Calculated properties

compound	system	functional	remark	reactive adsorption energy from the gas (negative if exothermic) [eV]
C2H2 adsorbed on α-cristobalite SiO2(101) with 4.9 single silanols per nm²	coverage 0.61 per nm², reacted: C2H3O (with OH from the surface, on Si)	ωB97M-V//r2SCAN+rVV10	the same calculation in r2SCAN+rVV10 missed its lab check; other products may be lower	-0.58
SiH2(NEt2)2 adsorbed on bare Si(100), with buckled dimers (p(2×2))	coverage 0.42 per nm², reacted: split into SiC4H12N (on Si) and C4H10N (on Si), 1 Si-N bond opened	HSE06-D3//r2SCAN+rVV10	the same calculation in r2SCAN+rVV10 missed its lab check; other products may be lower	-3.39
MoO2Cl2 adsorbed on amorphous HfO2 (F: 6.7 nm⁻²)	coverage 0.84 per nm², reacted: split into MoO2Cl (on Hf and O) and Cl (on Hf), 1 Mo-Cl bond opened	ωB97M-V//r2SCAN+rVV10	not checked against measurements; one small patch, and a learned potential made the glass; the surface is metastable, as it has a lower form; other products may be lower	-1.60